Computed values

tetragonal Na$_3$AuO$_2$ (P4$_2$/mnm), (1 0 0) slab, 9.7 Å slab; r2SCAN+D3(BJ)-ATM; surface energy γ 0.70 J/m²